Q: What does DFT-PBEsol give for ScTaO4 (Pmn21)?
A: The frequency of the lowest Γ-point optical mode (negative values denote imaginary frequencies) is 21.06 cm-1.